Computed values

r²SCAN+rVV10 run on Si(111), with one F on each top Si atom, etch step (*Si)SiF3 + Br(g) → *Si• + SiBrF3(g) (Br• breaking the last Si-Si back bond; once the site has reacted with 2 F2), 1.15 nm² cell (remark: an adsorbed atom starts beneath the surface) finished: r(Si-Br) at the TS, bond formed = 2.87 Å, Si–Si distance at the saddle point, bond broken by the reaction = 2.41 Å, ν_imag of the transition state (lower bound) = 161 cm⁻¹